DFT (r2SCAN) gives Pd2BeSi (P21) a mass per unit volume of 8.21 g/cm^3, an energy above the convex hull of competing phases of 13 meV atom⁻¹, an energy of cohesion of 4.71 eV/atom and a DOS(EF) of 0.21 per eV per atom.
DFT (r2SCAN) predicts that Y2ZnPbBi (R-3m, No. 166) has a volume per atom of 27.1 Å^3/atom.
r²SCAN+U predicts that NaCoF3 (R-3c, No. 167) has an E_AFM − EFM at the same geometry of -32.1 meV per magnetic atom, a change in the magnetic energy difference (antiparallel minus parallel) per 1% volume increase of 0.62 meV per magnetic atom, a volume change on going from antiparallel to parallel spin order of 0.21 % and a local moment size ratio mFM/m_AFM of 1.01.
r²SCAN+U+rVV10 predicts that Mn2RuBr7 (P2/c, No. 13) has an E_form of -0.91 eV/atom.